Simulation summary

| crystal | space group | case | functional | remark | γ_surf [J m⁻²] |
|---|---|---|---|---|---|
| α-GeSe | Pnma | (100) surface | r²SCAN+rVV10 | - | 0.2 |
| pentacopper silicide (Cu₅Si) | C2/m, monoclinic | (001)-oriented surface | r²SCAN | - | 0.9 |
| NbNiSi | Pnma, orthorhombic | (210)-oriented surface, NM calculation | r²SCAN | - | 2.4 |
| Cu₃SbS₃ | Pnma, orthorhombic | (210)-oriented surface | r²SCAN+rVV10 | - | 0.5 |
| ZrRuTe | Pnma, orthorhombic | (101)-oriented surface | r²SCAN | - | 1.1 |
| Sc₃Mo₄N₈ | P6₃/mmc, hexagonal | (10-11)-oriented surface | r²SCAN | - | 2.0 |
| CuNiF6 | R-3 | (0001) surface, another cut | r²SCAN+U+rVV10 | may be polar | 1.2 |
| Ru₅Si | P-62m, hexagonal | (11-21)-oriented surface | r²SCAN | - | 2.5 |
| La₃AsS₃ | R3c, rhombohedral | (12-32)-oriented surface | r²SCAN | - | 0.9 |
| Hg₂CdZnS₄ | P222₁, orthorhombic | (140)-oriented surface | r²SCAN | - | 0.4 |
| CdGaAlSnAs₄ | I-4, tetragonal | (102)-oriented surface | r²SCAN | - | 0.7 |
| Ti9W9Re8Tc6 | Fm-3m | (311) surface | GGA-PBEsol | - | 3.6 |
| (CO2)2(SO3) | P21 | (10-1) surface | r²SCAN+rVV10 | - | 0.1 |
| Mg₁₃TeS₁₂ | C2/m, monoclinic | (001)-oriented surface | r²SCAN | may be polar | 1.1 |
| Mg₃ZnO₄ | I4/mmm, tetragonal | (001)-oriented surface | r²SCAN+rVV10 | - | 1.2 |
| Mg₂AsCl | I-42d, tetragonal | (112)-oriented surface | r²SCAN+rVV10 | - | 0.5 |